With CAM-B3LYP+SOC, we obtain for Y2Sc2AlN5 (R3m) (+2% uniaxial strain along [1-100], other dimensions held) a calculated energy gap of 3.96 eV.
With PET-OMAD-S (machine-learned potential), we obtain for MgZnO<sub>2</sub> (P4/nmm) (at 4.5 GPa) an isotropic average of the lattice thermal conductivity tensor at 300 K of 13.17 W/(m K), a κ<sub>lat</sub> ⊥ c at 300 K of 13.68 W/(m K), a κ<sub>L</sub> along the c axis at 300 K of 12.15 W/(m K) and an average lattice thermal conductivity of the isotopically pure crystal at 300 K of 13.47 W/(m K).
Calculations on MgBeGe<sub>2</sub>As<sub>2</sub>P<sub>2</sub> (C2) with PBEsol yield a harmonic mean of the directional hole effective masses of 0.224 m₀, an isotropic shear modulus μ (Hill approximation) of 38.31 GPa, a modulus of elasticity (Hill average) of 97.43 GPa, an ω<sub>max</sub>(Γ) of the simulation cell of 508.4 1/cm, an E<sub>mix</sub> (ref. MgBeGe<sub>2</sub>P<sub>4</sub> and MgBeGe<sub>2</sub>As<sub>4</sub>, both I-4) of 3.875 meV per atom and a Poisson's ratio (Voigt–Reuss–Hill average) of 0.272.
With mBEEF, we obtain for AgInSn (P6<sub>3</sub>mc) a D(E) averaged from about 0.2 eV below to about 0.2 eV above E<sub>F</sub> of 0.442 states/eV per atom.
Calculations on Cu<sub>2</sub>ZnGeTeS<sub>3</sub> (Cm) with HISS (remark: doubtful: it includes the strain energy of another functional's geometry) yield an E<sub>mix</sub> (ref. Cu<sub>2</sub>ZnGeTe<sub>4</sub> and Cu<sub>2</sub>ZnGeS<sub>4</sub>, both I-42m) of 39.48 meV per atom.
With GLLB-SC, we obtain for ZrAuIn (F-43m) (-1.5% biaxial strain in the (111) plane) a calculated direct band gap of 0.598 eV.
Calculations on CdZn<sub>3</sub>TeSe<sub>3</sub> (Pm) with MACE-MPA-0 (machine-learned potential) yield a volume per atom of 26.7 A^3/atom.
Calculations on ZnTi3B4 (#47) with PET-OMAD-S (machine-learned potential) yield a bulk modulus B of 186 GPa.
With DSH+SOC, we obtain for NaAuPbSe<sub>2</sub> (P2/c) a calculated direct band gap of 2.359 eV.
Calculations on Nb<sub>3</sub>WO<sub>8</sub> (Pm-3m) (+2.4% [111] uniaxial strain) with r²SCAN (remark: without LO-TO splitting) yield a highest-frequency Γ mode without LO–TO splitting of 555 1/cm.
Calculations on MnPb2 (I4/mcm) with LDA (remark: not the ground state) yield a magnetization M of 1.15 μ_B/atom.
With PBEsol, we obtain for Ga<sub>4</sub>SiO<sub>8</sub> (C2/m) (+4.5% biaxial strain in (001), no Poisson relaxation) an E(ε) − E(0) of 51.62 meV per atom and an average in-plane normal stress (+ tensile, − compressive) of 15.93 GPa.
With HSE06, we obtain for TaAlRu4 (F-43m) a calculated energy gap of 0.00 eV.
Calculations on K<sub>2</sub>MnCl<sub>5</sub>Br (I4mm) with PBEsol yield an average electron effective mass of 0.72 m₀.
Calculations on BaLi<sub>2</sub>Se<sub>2</sub> (I4/mmm) with PBEsol (remark: without LO-TO splitting) yield a highest-frequency Γ mode without LO–TO splitting of 391 1/cm.
With PBEsol, we obtain for ScInS<sub>2</sub> (R-3m) (biaxially strained by -0.5% in the (0001) plane) a volume per atom of 21.4 A^3/atom.
Calculations on Ti<sub>2</sub>NbV<sub>2</sub>Fe (C2/m) (biaxially strained by -4.5% in the (100) plane) with HSE06 yield a frequency of the lowest Γ-point optical mode (negative values denote imaginary frequencies) of 110.6 1/cm.
Calculations on Mg<sub>2</sub>Zn<sub>3</sub>STe<sub>4</sub> (R3m) with MACE-MPA-0+D3(BJ) (machine-learned potential) yield an elastic constant C<sub>44</sub> of 14.81 GPa, a Poisson's ratio (Voigt–Reuss–Hill average) of 0.342, a polycrystalline longitudinal sound velocity of 3.979 km/s, a S-wave velocity of the polycrystalline material of 1.950 km/s and a θ<sub>D</sub>^el of 214.0 K.
Calculations on Zn<sub>2</sub>MgO<sub>3</sub> (P-3m1) with HSE06 yield a theoretical density of 5.827 g/cc, a mean nearest-neighbour (NN) spacing of 2.121 angstrom, a lattice constant a of 3.012 angstrom, a length of lattice vector c of 7.364 angstrom and an average Zn-site bond length (6 nearest neighbors) of 2.142 angstrom.
Calculations on MgCdHg<sub>2</sub>Te<sub>4</sub> (P-42m) with revTPSS yield an average electron effective mass of 0.05 m₀.
With LDA, we obtain for Sn<sub>2</sub>Si<sub>2</sub>CGe<sub>3</sub> (Amm2) (-4.5% [001] uniaxial strain) an E(ε) − E(0) of 11.09 meV per atom and a uniaxial normal stress (compression negative) of -3.659 GPa.
Calculations on full-Heusler MnRh<sub>2</sub>Ge with PBEsol yield a formation energy per atom of -0.41 eV/atom.
With PBEsol, we obtain for Cs<sub>2</sub>RbAlF<sub>6</sub> (R-3) (constrained to the Cs<sub>2</sub>RbRhF<sub>6</sub> lattice) a mean nearest-neighbour (NN) spacing of 2.215 angstrom and an average Al-site bond length (6 nearest neighbors) of 1.842 angstrom.
With rVV10, we obtain for SiF<sub>4</sub> (silicon(IV) fluoride) (I-43m) (at 8 GPa) a calculated energy gap of 7.55 eV.
With r²SCAN+SOC, we obtain for Mg<sub>4</sub>N<sub>2</sub>BrI (R-3m) a volume per atom of 16.4 A^3/atom.
With PET-OMat-S (machine-learned potential), we obtain for Rh4NiPtAl6 (I4/mmm) (remark: without LO-TO splitting) a highest-frequency Γ mode without LO–TO splitting of 358 1/cm.
Calculations on BaMg<sub>3</sub>O<sub>4</sub> (Pm-3m) with r²SCAN (remark: doubtful) yield a harmonic mean of the directional hole effective masses of 0.635 m₀.
With r²SCAN, we obtain for Pb<sub>3</sub>CdS<sub>2</sub>Se<sub>2</sub> (R3m) (-1.5% [11-20] uniaxial strain) (remark: without LO-TO splitting) a highest-frequency Γ mode without LO–TO splitting of 236 1/cm.
Calculations on Sr<sub>2</sub>Pd<sub>3</sub>In (R-3m) (constrained to the Ca<sub>2</sub>Pd<sub>3</sub>In lattice) with HSE06 yield a frequency of the lowest Γ-point optical mode (negative values denote imaginary frequencies) of 73.67 1/cm.
Calculations on HfCu<sub>2</sub> (P6/mmm) with PET-OMat-S (machine-learned potential) (remark: without LO-TO splitting) yield a highest-frequency Γ mode without LO–TO splitting of 231 1/cm.
With PBEsol, we obtain for CdZnSnO4 (Imma) a θ<sub>D</sub>^el of 404.4 K.
With r²SCAN+D3(BJ)-ATM, we obtain for CaO2 (C2/c) a formation energy per atom of -2.21 eV/atom. Experiment gives CaO2 (I4/mmm) a formation enthalpy of -157.5 kcal/mol.